First-principles data

At the PET-MAD-S 1.6 (machine-learned potential) level, IrPtGe2 (space group Pmc2_1, no. 26) shows a ΔH_f of -0.42 eV atom⁻¹.
According to HSE06@PBE, a (11-20) slab of Ga2AlP2As (space group P3m1, no. 156) (7.9-Å-thick slab) has a calculated smallest valence-to-conduction band gap at the same k-point of 2.251 eV.
According to DFT (PBEsol), a (11-20) slab of YCuTe2 (space group P3m1, no. 156) (6.4-Å-thick slab) has an ionisation energy of 4.65 eV.
According to PET-OMat-S (machine-learned potential), a (100) slab of CeMn2Ge2 (space group I4/mmm, no. 139) (7.9-Å-thick slab) has an E_surf of 1.53 J/m².